First-principles data

Crystal	Case	Theory	Remark	Solute binding energy relative to an interstitial site in bulk Ag, negative if bound [eV]
B-doped Σ11 (113)[1-10] symmetric tilt grain boundary in fcc Ag	substituting for Ag 2.4 Å from the boundary plane, one solute atom per 0.70 nm²	r2SCAN meta-GGA	this method missed its lab check; the solute relaxes over 1 Å off that site	0.57